Computed values

Calculations on magnesium-site cadmium (CdMg) in MgIrZn$_2$ intermetallic (I$\bar{4}$m2) (1 in every 9 substituted) with r2SCAN yield a density of states within about 0.4 eV of the Fermi energy of 0.342 states/eV per atom. With HSE06, we obtain for boron-site tellurium (TeB) in Ta$_3$B$_2$ (tantalum boride) (P4/mbm) (1 in every 12 substituted) a density of states within about 0.4 eV of the Fermi energy of 0.205 states/eV per atom. With TM, we obtain for barium-site lutetium (LuBa) in ordered Ba$_{0.5}$Ca$_{0.5}$NiSi (P4mm) (1 in every 4 substituted) a density of states within about 0.4 eV of the Fermi energy of 0.711 states/eV per atom. With PBEsol, we obtain for Sn substituting for Zn (next to 1 Co, 2 Mg and 9 Zn) in MgCoZn11 (P-1) (1 in 22) a density of states within about 0.4 eV of the Fermi energy of 0.338 states/eV per atom. With HSE03, we obtain for ordered Ba$_{0.5}$Ca$_{0.5}$IrN (P$\bar{4}$m2) a density of states within about 0.4 eV of the Fermi energy of 0.231 states/eV per atom. Calculations on Mg$_3$Co$_4$Si$_4$ (magnesium cobalt silicide) (I$\bar{4}$3m) with MS-B86bl yield a density of states within about 0.4 eV of the Fermi energy of 0.420 states/eV per atom. Calculations on selenium-site iodine (ISe) (site 2 of 2) in Y$_8$GaSe$_4$S$_3$ (R$\bar{3}$m) (25% I doping) with HSE06 yield a density of states within about 0.4 eV of the Fermi energy of 0.275 states/eV per atom. Calculations on Rh$_3$AuZn$_4$ intermetallic (Pmmm) with r²SCAN+rVV10 yield a density of states within about 0.4 eV of the Fermi energy of 0.315 states/eV per atom. With r²SCAN+SOC, we obtain for a neutral indium-site vacancy (VIn) (site 2 of 3) in PdIn$_6$ intermetallic (P4/mmm) (supercell size: 28 atoms) a density of states within about 0.4 eV of the Fermi energy of 0.451 states/eV per atom. With PBEsol, we obtain for a neutral hafnium-site vacancy (VHf) (14-fold site) in Hf$_3$Co intermetallic (Cmcm) (supercell size: 24 atoms) a density of states within about 0.4 eV of the Fermi energy of 1.141 states/eV per atom. Calculations on aluminum-site sodium (NaAl) in NiAs-type AlAs (P6$_3$/mmc) (1 in every 18 substituted) with LDA yield a density of states within about 0.4 eV of the Fermi energy of 0.331 states/eV per atom. With vdW-DF-C09, we obtain for W$_2$Mo intermetallic (C2/m) a density of states within about 0.4 eV of the Fermi energy of 0.527 states/eV per atom.